Simulation summary

MnAuAg in I4mm, No. 107, (110) facet, t_film = 9.4 Å; DFT (r2SCAN); total magnetic moment per atom 1.5 μB per atom
Co₁₁Pb₃Si₂ in P4/mmm, No. 123; DFT (r2SCAN); total magnetic moment per atom 0.9 μB per atom
PbCuF4 in C2/m; DFT (r2SCAN); total magnetic moment per atom 0.2 μB per atom
Ti₅Co₄Cu in P4/mmm, No. 123; r²SCAN+rVV10; total magnetic moment per atom 0.3 μB per atom
FePt2Zn in P4/mmm, (110) surface, 7.8 Å film; WC; total magnetic moment per atom 0.9 μB per atom
ScTaRuFe in F-43m, (110) surface, 6.6 Å film; DFT (LDA); total magnetic moment per atom 0.1 μB per atom
RbFeS2 in C2/c, (001) surface, 7.2 Å film; DFT (PBEsol); total magnetic moment per atom 0.6 μB per atom
Rh3CrAs4 in Pm; hybrid DFT (HSE06); total magnetic moment per atom 0.2 μB per atom